Simulation summary

Y2LuScO6 (P-6m2), Cl substituting for O (next to 3 Lu), 1 in 18 by r2SCAN+rVV10 (remark: doubtful: it includes the strain energy of another functional's geometry) => substitution energy 5.92 eV